DFT results

## ordered PtS₀.₇₅Se₀.₇₅Te₀.₅ (Cm), shear strain of +1.8% between the [100] and [010] directions
r2SCAN+D3(BJ) results
average distance from each atom to its closest neighbor: 2.491 Å
minimum first-shell distance around Te: 2.642 Å
maximum first-shell Te–neighbour separation r_max: 2.666 Å

## infinite-layer LaNiO₂
HSE06 results
density of states within about 0.2 eV of the Fermi energy: 0.061 states/eV per atom
spin polarization P close to the Fermi level: 71.94 %

## L12 triuranium silicide
HSE06 results
remark: doubtful: it includes the strain energy of another functional's geometry
formation energy: -0.24 eV/atom
experiment: U3Si (I4/mcm): formation enthalpy -22 kcal/mol (298 K)

## ordered Ba₀.₅Sr₀.₅ZrO₃ (Pmma), 67% unlike-species pairs, Pmma ordering
rigid-ion Morse (force field) results
maximum phonon frequency at Γ (simulation cell): 950.3 cm^-1
energy relative to the ordered Imm2 structure: -0.764 meV/atom

## Ag₂CdGeSSe₃ (Cm)
HSE06 results
calculated band gap Eg: 1.07 eV

## Ba₂CoAuN₂ (Pmmm), lattice parameters set to Ba₂CoCuN₂ values
HSE06 results
largest on-site spin moment: 1.757 μ_B

## NiO₂ (nickel(IV) oxide) (Fm3̄m)
GAM results
density of states within about 0.2 eV of the Fermi energy: 0.886 states/eV per atom
average vF: 2.279 10⁵ m/s

## Cd₃Hg₂ZnSe₆ (P3m1), lattice parameters set to Cd₃Hg₂ZnS₆ values
Stillinger-Weber (force field) results
Hill shear modulus: 28.50 GPa
E_Hill: 76.25 GPa
elastic tensor component C11: 114.4 GPa
elastic tensor component C12: 57.66 GPa
elastic tensor component C13: 57.88 GPa
elastic tensor component C33: 129.3 GPa

## Ru₃Ir₂Ni₂ (R3̄m)
LDA results
calculated band gap Eg: 0.00 eV

## CaY2ZrO6 (R3), +4.5% shear strain between [0001] and [11-20]
HSE06 results
calculated minimum direct energy gap: 6.399 eV
strain energy Es: 5.871 meV/atom
shear stress σs: 2.975 GPa

## PbGe₃O₈ (C2/m)
PBEsol results
volume per atom: 10.5 Å^3/atom

## Ni₈N (Fm3̄m), ferromagnetic (001) sheets with alternating magnetization
r²SCAN results
density of states within about 0.2 eV of the Fermi energy: 1.157 states/eV per atom
spin polarization P close to the Fermi level: -50.42 %
largest on-site spin moment: 0.795 μ_B